Simulation summary

Crystal & System & Functional & Hirshfeld charge q(Rh) in the first product [e] & r(Cl–H) for the bond formed in the second product [angstrom] & Mayer bond index for the Cl-H bond formed in the second product & Cl Hirshfeld charge (product 2) [e] \\
\hline
gas-phase abstraction Rh(MeCp)(chd) + Cl → Rh(cyclo[CH2CHCHCHCHCH])(MeCp) + HCl & chd: 1,3-cyclohexadiene & ωB97X-D3(BJ) & 0.30 & 1.28 & 0.99 & -0.13 \\